First-principles data

| crystal | symmetry | system | theory | remark | result |
|---|---|---|---|---|---|
| orthorhombic In2H2ClF3 | Fmmm, #69 | - | DFT (PBEsol) | - | formation energy from the elements -1.33 eV per atom |
| rhombohedral ordered Ge0.75Si0.25(11-20) surface | R3m, #160 | H-capped slab of thickness 7.9 Å | DFT (PBEsol) | - | IP 4.49 eV |
| tetragonal In2BP2As(100) surface | I-4m2, #119 | slab thickness = 3.8 Å | DFT (PBEsol) | - | IP 4.35 eV |
| Y2TeO6 | R-3 | (10-11) surface, 19.5 Å film | DFT (PBEsol) | - | IP 6.01 eV |
| monoclinic HfS3 | P2_1/m, #11 | I_S (site 1 of 3), +1.5% equibiaxial strain parallel to (001), I doping level 4.17% | PBE+D3(BJ) | doubtful | total spin magnetic moment of the cell 0.308 μ_B; largest local magnetic moment (spin contribution) 0.072 μ_B |
| monoclinic ordered GeS0.5Te0.5 | Cm, #8 | -2% (100) biaxial strain ({0001} of the parent hexagonal lattice) | HSE06 hybrid DFT | - | theoretical largest E_g near the Fermi energy 0.476 eV; theoretical energy separation between the highest filled and lowest empty states 0.476 eV |
| TiSTe | P3m1 | neutral Te-on-Ti antisite, 27-atom cell, from the pure elements | PET-OMat-S (machine-learned potential) | doubtful: it includes the strain energy of another functional's geometry | E_form 4.70 eV |
| monoclinic Na2Mg2SbP | Cm, #8 | - | DFT (PBEsol) | - | formation energy from the elements -0.38 eV per atom |